First-principles data

Crystal  Symmetry  Theory  Width of the energy range where the principal components of Re ε differ in sign [eV]  Mean ε2 over 800–2500 nm (interband only, no Drude term)
PtRhO2  R-3m  r²SCAN  0.75  6.2